Ba2O3Zn [No. 15] by PBEsol -> E_f -2.3 eV/atom
CuGeSb2Se5 [No. 156] by rev-vdW-DF2 -> E_f -0.2 eV/atom